RbAuF6 in R-3, +0.5% biaxial strain in the (0001) plane / DFT-HSE06 / volume 17.1 Å³ per atom
Hf2ZrMoO8 in P-42m / PBE0 / largest spin moment on one atom 1.737 μB
Pb$_5$SnSe$_6$ in P-3m1, #164, uniaxially strained by +3% along [0001] / DFT-HSE06 / lattice constant a 4.302 Å / lattice constant c 21.94 Å / density 7.691 g/cm³ / mean distance to the nearest neighbour 3.078 Å / shortest distance from Sn to its first shell of neighbours 3.035 Å / longest distance from Sn to its first shell of neighbours 3.035 Å
Hf$_3$Au$_5$ in P4/mmm, #123 / DFT-r2SCAN / lattice constant a 3.517 Å / lattice constant c 11.99 Å / density 17.02 g/cm³ / mean distance to the nearest neighbour 2.884 Å